| compound | space group | method | remark | lowest ω_opt(Γ) (< 0 if imaginary) [cm⁻¹] |
|---|---|---|---|---|
| Hf₄RuRh₃ | I4/mmm | PET-MAD-S 1.6 (machine-learned potential) | - | 55.22 |
| Hf₄Zr₃Ti | Pmn2₁ | SevenNet-l3i5 (machine-learned potential) | - | 40.46 |
| MnFe₂Ni | I4/mmm | MEAM (force field) | - | 169.8 |
| RbVCl6 | C2/m | PET-OMat-S (machine-learned potential) | doubtful: it relaxed to a cell whose proportions differ from the given one's by over 8% | 30.05 |